Simulation summary

crystal	space group	functional	mean Bader basin volume (Sc) [Å³]	mean Bader basin volume (Mg) [Å³]	mean Bader basin volume (Cu) [Å³]
trigonal Cu8MgSc3	P3m1, trigonal	r²SCAN	11.6	6.2	16.7